## silicon in Fd-3m, O interstitial at the 90° Shockley partial dislocation, Burgers vector 1/6⟨112⟩, line along ⟨110⟩, glide plane (111), core structure: glide set, with the double-period reconstruction, one defect per 15.4 Å of line
r2SCAN results
distance from O to its nearest atom (in the bulk, charge 0): 1.61 Å
Löwdin charge of O (in the bulk, charge 0): -0.81 e
relaxation volume (in the bulk, charge 0): 12.3 Å³